Computed values

compound  system  method  remark  ⁶⁷Zn NQCC (C_Q) [MHz]  η (EFG)
amorphous InGaZnO4 (cooled at 270 K/ps)  Zn atom (bonded to 4 O at 1.94 to 2.08 Å), defect-free, quenched sample 1  DFT (r2SCAN)  such values missed their lab check; a learned potential made the glass  17.7  0.39